compound	system	functional	remark	pair interaction energy at an interatomic distance of 1.1 Å [eV]	pair interaction energy at an interatomic distance of 1.2 Å [eV]	pair interaction energy at an interatomic distance of 1.3 Å [eV]	pair interaction energy at an interatomic distance of 1.4 Å [eV]	pair interaction energy at an interatomic distance of 1.5 Å [eV]	pair interaction energy at an interatomic distance of 1.6 Å [eV]
free pair of neutral strontium and thallium atoms	lowest state found, E(AB) − E(A) − E(B)	scalar-relativistic LDA	not checked against measurements; lacks spin-orbit coupling, which matters here	175.9	116.9	79.12	54.31	37.69	26.25